{"formula": "bare Mo(110) versus amorphous Si3N4 with 4.3 NH2 and 4.3 NH per nm²", "case": "initial uptake of tricarbonyl(cycloheptatriene)molybdenum after the inhibitor acetylacetone (enol) (100 Pa; a full layer wherever it stays), under 10 Pa of precursor", "xc": "transition-state theory on r2SCAN+rVV10 (no better than guessing on published processes)", "remark": "this method missed its lab check on sticking probabilities; first steps on ideal surfaces, not a film's selectivity; one patch of a glass that a learned potential made; the slab has a lower form; this approach missed its lab check on selectivity; uptake on Mo(110) may be too high", "log10 of the uptake selectivity for Mo(110) over Si3N4 (ratio of rates) at 150 °C": -13.3, "log10 of the uptake selectivity for Mo(110) over Si3N4 (ratio of rates) at 250 °C": -11.3, "log10 of the uptake selectivity for Mo(110) over Si3N4 (ratio of rates) at 350 °C": -9.9}
{"formula": "clean Ru(0001)", "case": "reaction Ru(C6H6)(chd) → C12H13Ru* + H* (by C-H scission; Ru(C6H6)(chd) = (benzene)(1,3-cyclohexadiene)ruthenium) at a full inhibitor layer of acetic acid (bound by AcOH → C2H3O2* + ½ H2; 7.6 per nm²), 1.57 nm² supercell, gas pressure 10 Pa", "xc": "transition-state theory on r2SCAN+rVV10", "remark": "not checked against measurements; from a constrained structure, not a true saddle; the inhibitors move aside, over an unknown barrier; with estimated vibrations", "log10 of the forward prefactor in s⁻¹ at 250 °C, with the adsorbed state as the initial state": 12.9, "lg(k/s⁻¹) for the reaction starting from the adsorbed state, 250 °C": -50.6}
{"formula": "cubic PtAl", "sg": "P213", "case": "free-standing (100) nanofilm (thickness 2.93 nm), 24-atomic-layer slab, Al/Pt termination on both sides, each cut 0.92 Å above the adjacent Al/Pt layer", "xc": "PBEsol on rescaled r2SCAN geometries", "remark": "not checked against measurements", "E − E_bulk per atom at 0 K [eV/atom]": 0.101, "excess energy normalized by the nominal surface area at 0 K [J/m^2]": 1.64}
{"formula": "free pair of neutral fluorine and antimony atoms", "case": "spin-polarized (unrestricted), lowest state found", "xc": "scalar-relativistic r2SCAN", "difference between the numbers of majority- and minority-spin electrons at 1.8 Å": 2}
{"formula": "amorphous In2O3 (a-In2O3)", "case": "O atom (bonded to 3 In; 2.25 Å from the defect) at interstitial H (charge -1; as a hydroxyl; nearest metals In at 2.7 Å, In at 2.8 Å, In at 2.9 Å, In at 3.0 Å and In at 3.1 Å)", "xc": "HSE06 on r2SCAN geometries", "remark": "such values missed their lab check; a learned potential made the glass; it may ionize in a larger cell; metals trap two of the electrons, and in HSE06 such forms are almost never as stable as charge +1", "NQCC C_Q for ¹⁷O [MHz]": -4.95}
{"formula": "short-circuited TiN(110)/wurtzite AlN(0001)/TiN(110) capacitor", "case": "t_FE = 8 cation layers, TiN (rock salt) strained to the FE, abrupt interfaces, single domain", "xc": "spin-polarized r2SCAN+rVV10 on geometries relaxed without spin", "remark": "the same calculation in HSE06 missed its lab check; the electrode is strained by up to 6.0%", "electron barrier Φ_e at the interface with negative bound polarization charge [eV]": 3.55, "n-type SBH (polarization into the interface) [eV]": 2.00, "hole barrier height for polarization directed away from the interface [eV]": 1.34, "φ_Bp at the interface where P points from the film into the electrode [eV]": 2.88}
{"formula": "cyclo[CH2CHCHCHCHCHCHCH] adsorbate on the Al-terminated θ-CuAl2(001) facet", "xc": "r2SCAN+rVV10//rev-vdW-DF2", "remark": "the same calculation in rev-vdW-DF2 missed its lab check", "ΔE_form (ref. CH4(g) and H2(g)) [eV]": 9.20}
{"formula": "clean (110) surface of RuAl", "case": "intact adsorbed BH3, surface coverage 1.00 nm⁻²", "xc": "r2SCAN on r2SCAN+rVV10 geometries", "remark": "partly dissociated, with a bond stretched by over 18%", "work function with the adsorbate present [eV]": 4.80}
{"formula": "Al0.75Sc0.25N (wurtzite), Ga content 8.33% of cation sites", "case": "film orientation (0001), biaxial strain -1%, one Al32Sc12Ga4N48 SQS, switching path: uniform, via layered hexagonal", "xc": "DFT-r2SCAN", "remark": "not checked against measurements", "barrier height for polarization switching [meV per formula unit]": 388.5, "E_reversed − E_initial (dopants fixed in place) [meV per formula unit]": 5.4}
{"formula": "inward diffusion of O at the Si-terminated MnP-type RhSi(011) surface", "case": "axes b < a < c, 1.3 O atoms/nm², from its most stable site up to 2.15 Å deep to that 2.15 to 4.3 Å deep", "xc": "BEEF-vdW on rescaled rev-vdW-DF2 geometries", "remark": "not checked against measurements", "overall energy barrier without zero-point correction [eV]": 0.36}
{"formula": "Ru(EtCp)2 adsorbed on bare cubic TaN(100), distorted", "case": "coverage 0.65 per nm², intact", "xc": "rev-vdW-DF2", "remark": "the same calculation in r2SCAN+rVV10 missed its lab check; the thin slab distorts; the surface is metastable, as it has a lower form", "ΔE_ads (negative means binding) [eV]": -0.90}
{"formula": "amorphous InGaZnO4 (cooled at 3 K/ps)", "case": "O atom (bonded to 2 In and 1 Zn; 3.84 Å from the defect) at an O vacancy (charge +2; the missing O was bonded to 2 In and 1 Zn; nearest metals In at 2.2 Å, Zn at 2.5 Å, Ga at 2.9 Å, In at 3.4 Å and Zn at 3.5 Å)", "xc": "DFT-r2SCAN", "remark": "not checked against measurements; a learned potential made the glass; without the cell's charged background, about 0.2 eV higher per unit of positive charge; with the core hole its sign may differ", "initial-state contribution to the O 1s binding energy shift from the average over O atoms in the defect-free film [eV]": -0.23, "O 1s binding energy shift in the initial-state approximation, relative to the same atom without the defect [eV]": -0.09}
{"formula": "an O vacancy holding one H in amorphous Ga2O3", "case": "charge 0, with H bonded to Ga at 1.63 Å, Ga at 1.65 Å, and 2.40 Å from the nearest O", "xc": "DFT-r2SCAN", "remark": "a learned potential made the glass", "net Bader charge of H [e]": -0.46}
{"formula": "gas-phase reaction SiH2I2 → SiH2I + I", "xc": "a collision-limit estimate on ωB97M(2)//PBE0-D3(BJ)", "remark": "not checked against measurements", "common logarithm of an upper bound on the high-pressure-limit rate constant in s⁻¹ at 200 °C": -16.4, "common logarithm of an upper bound on the high-pressure-limit rate constant in s⁻¹ at 300 °C": -10.6, "common logarithm of an upper bound on the high-pressure-limit rate constant in s⁻¹ at 400 °C": -6.5}
{"formula": "free pair of neutral potassium and tellurium atoms", "case": "lowest electronic state found, classical scattering, repulsive part of the potential, vs. center-of-mass energy", "xc": "scalar-relativistic CCSD(T)", "remark": "not checked against measurements", "momentum-transfer cross section at 100 eV [Å²]": 4.94, "momentum-transfer cross section at 300 eV [Å²]": 2.90, "momentum-transfer cross section at 1000 eV [Å²]": 1.45, "momentum-transfer cross section at 3000 eV [Å²]": 0.708}
{"formula": "N on O's site in amorphous In-Ga-Zn oxide (In:Ga:Zn = 5:1:6)", "case": "at an O site originally bonded to Zn at 1.91 Å, Zn at 1.93 Å, Zn at 1.94 Å, Zn at 1.98 Å", "xc": "DD-PBE0", "remark": "a learned potential made the glass; not checked against measurements, and a related check on crystals missed; a single hole may be bound too weakly; one site in one model", "donor ionization energy (+1/0) [eV]": 1.48, "E_c − ε(0/−1) [eV]": 1.15, "ε(+1/0) − E_v [eV]": 1.43, "acceptor ionization energy (0/−1) [eV]": 1.76}
{"formula": "Mo(CO)6 adsorbed on α-quartz SiO2(0001) with 9.7 geminal silanols per nm²", "case": "coverage 0.70 per nm², intact", "xc": "ωB97M-V//r2SCAN+rVV10", "remark": "the same calculation in r2SCAN+rVV10 missed its lab check", "ΔE_ads (negative means binding) [eV]": -0.60}
{"formula": "clean Rh(111)", "case": "reaction TiCl4 → TiCl3* + Cl* (dissociative adsorption), periodic surface cell, 0.99 nm²", "xc": "RPBE//r2SCAN+rVV10", "remark": "not checked against measurements; its electronic state is in doubt; r2SCAN+rVV10's magnetism here may be an artefact", "binding energy before reaction (negative if bound) [eV]": -0.25, "energy change on going from the separated reactants to the product [eV]": -0.60}
{"formula": "wurtzite BeO", "case": "vanadium-for-Be substitution, using elemental reference phases for the atomic chemical potentials", "xc": "rev-vdW-DF2 with HSE06 band edges", "remark": "not checked against measurements", "defect formation energy with E_F halfway between the VBM and CBM [eV]": 4.92, "most stable charge state with the Fermi level at midgap [e]": 1}
{"formula": "Mo(110) with half a monolayer of O adsorbed at three-fold hollows in a (2×1) pattern", "case": "O atom (bonded to H and C, and to 2 Mo of the surface) of intact adsorbed hexafluoroacetylacetone (enol), surface coverage 0.89 nm⁻²", "xc": "r2SCAN on r2SCAN+rVV10 geometries", "remark": "at best metastable, as a reacted form is lower", "ground-state Bader charge of O [e]": -1.24, "final-state partial charge on O from Bader analysis, including the charge of the core hole [e]": -0.81, "screening electrons gained by the adsorbate with the core hole (Bader count, which overstates charge transfer)": 0.52}
{"formula": "porous organosilicate glass (SiCOH) with two methyl groups to three Si (modelled as Si27C18O45H54)", "case": "reaction Si-O + NH3 → Si-NH2 + H-O of one molecule with one Si-O bond, mean over 3 typical bonds", "xc": "r2SCAN on r2SCAN+rVV10 geometries", "remark": "the same calculation in r2SCAN+rVV10 missed its lab check on reaction energies; the glass is a bond-switching model", "net reaction energy E_rxn (reference: molecule in vacuum and empty glass matrix, negative values favorable) [eV]": 0.74}
{"formula": "gas-phase reaction InI3 + NH3 → InI2(NH2) + HI", "xc": "r2SCAN-D4//PBE0-D3(BJ)", "remark": "not checked against measurements", "reaction enthalpy at 298 K [kJ/mol]": 124.4}
{"formula": "tetragonal ZrPd2", "sg": "I4/mmm", "case": "r2SCAN-relaxed structure", "xc": "r2SCAN + SOC", "remark": "the lattice has imaginary phonons at 295 K in one or more functionals", "(ρ₀λ)_a, constant mean free path [×10⁻¹⁶ Ω m²]": 10.4, "ρλ along the c axis at constant λ [×10⁻¹⁶ Ω m²]": 22.5, "constant-mean-free-path ρλ (harmonic mean over the three principal axes) [×10⁻¹⁶ Ω m²]": 12.7}
{"formula": "a free-standing (111) film of 5 cation layers cut from non-polar orthorhombic (Pbcn) ZrO2", "case": "indexed on a 5.0 × 5.6 × 5.2 Å cell, in-plane lattice relaxed, with areas as cut, bare", "xc": "r2SCAN+rVV10", "remark": "not checked against measurements; the Pbcn crystal isn't quite a minimum; the film left that phase as it relaxed, and what it became depends on the search", "mean cation–anion bond length in cation layer 1 (numbered from the surface, average of the two faces) [angstrom]": 2.146, "mean cation–anion bond length in cation layer 2 (numbered from the surface, average of the two faces) [angstrom]": 2.133, "mean cation–anion bond length in cation layer 3 (numbered from the surface, average of the two faces) [angstrom]": 2.133}
{"formula": "polar Pca2₁ HfO2 with cation-site Sc and anion-site F fractions of 12.5% and 6.25% respectively", "case": "fully relaxed, one Hf28Sc4O60F4 special quasirandom structure (SQS), single-domain, x_1 along the long axis and x_3 along P, with P referenced to fluorite", "xc": "DFT-r2SCAN", "remark": "not checked against measurements", "elastic stiffness constant C11 [GPa]": 371, "elastic stiffness constant C22 [GPa]": 393, "elastic stiffness constant C33 [GPa]": 395, "elastic stiffness constant C23 [GPa]": 128, "elastic stiffness constant C13 [GPa]": 102, "elastic stiffness constant C12 [GPa]": 138}
{"formula": "Al,Si-codoped polar orthorhombic (Pca2_1) HfO2 with Al on 6.25% and Si on 3.12% of the cation sites and compensating vacancies on 1.56% of the O sites", "case": "zero external stress, one special quasi-random Hf29Al2SiO63 cell, domain-wall-free switching with interchange of the spacer and polar layers", "xc": "DFT-r2SCAN", "remark": "the same calculation in r2SCAN+rVV10 missed its lab check; the saddle didn't fully converge; real films switch at far lower fields", "homogeneous-switching coercive field from the path's steepest slope, forward [MV/cm]": 8.5, "E_c,int from the path's maximum slope, backward direction [MV/cm]": 5.4}
{"formula": "free pair of neutral chlorine and lutetium atoms", "case": "pair energy minus the sum of the isolated-atom energies, lowest state found", "xc": "scalar-relativistic CCSD(T)", "remark": "not checked against measurements; less sure, as one determinant describes the pair poorly", "interatomic potential energy U(r) at r = 1 Å [eV]": 127.8, "interatomic potential energy U(r) at r = 1.1 Å [eV]": 82.92}
{"formula": "Ti in place of Al at the 180° domain wall on (21-30) in wurtzite AlN", "case": "an IDB* with a kink every 2½ cells, whose step moves those kinks, charge +1, one defect per 82 Å² of wall", "xc": "r2SCAN+rVV10", "remark": "not checked against measurements", "domain-wall motion barrier without the defect, for the same wall area [eV]": 1.025}
{"formula": "V_O near the nitrided SiO2/polar-face 4H-SiC interface", "case": "in a-SiO2 at a distance of 3.9 Å from interface 1, where the 4H-SiC (0001) Si face meets nitrided SiO2, position coordinated to 2 Si", "xc": "TASK", "remark": "one site in one model; one charge is only metastable; the same calculation in HSE06 missed its lab check", "(+1/0) charge transition level above the VBM of 4H-SiC [eV]": -0.70, "(0/-1) charge transition level above the VBM of 4H-SiC [eV]": 3.45}
{"formula": "gaseous V(NH2)", "case": "name: amidovanadium", "xc": "r2SCAN-D4//ωB97X-D3(BJ)", "remark": "the triplet is spin-contaminated, so the true gap may differ much", "electronic energy of the triplet state with respect to the quintet state [eV]": 0.72}
{"formula": "formation of CH3COOH and GeF(GeH3)2(OGeH3) from CH3C(O)OOH and GeF(GeH3)3 in aqueous solution", "case": "un-ionized molecules at 1 M in pure water, without explicit solvation", "xc": "DLPNO-CCSD(T)/CBS//B3LYP-D4 plus ωB97M-V/SMD solvation", "remark": "checked against only a few measurements", "free energy of reaction ΔG_r (T = 25 °C) [kJ/mol]": -372.5}
{"formula": "Si-C bond-breaking step in wet etching of low-k SiCOH (modeled by the SiF3-CH3 cluster) by HF in water", "case": "4 additional explicit H₂O, etchant at 1 mol L⁻¹, associative reaction path", "xc": "LC-ωPBE-D3(BJ)/SMD//B3LYP-D4", "remark": "this method missed its lab check; the change with temperature is unreliable", "per-bond log10 TST rate (rate in s⁻¹) for 1 M etchant at T = 80 °C": -9.7}